crystal & space group & system & theory & remark & result \\
\hline
CH7F5N6O2S & P-1 & at 2 GPa & rVV10 & without LO-TO splitting & highest phonon wavenumber at q = 0 (without LO–TO splitting) 3571 cm-1 \\
C₃H₃BrN₂O₃ & No. 11 & 4 GPa & HSE06+D3 & - & a-axis lattice constant 6.282 Å; cell length b 5.804 Å; cell length c 6.835 Å; ρ 2.700 g/cm³; ⟨dNN⟩ 1.266 Å; shortest center-to-vertex distance in the Br coordination polyhedron 1.822 Å \\
BaHfSb₂O₈ & No. 164 & - & MACE-MPA-0+D3(BJ) (machine-learned potential) & - & compression modulus 65 GPa \\
Ba₂CaS₃ & No. 164 & - & RPA@r2SCAN & - & ΔEf -2.5 eV per atom \\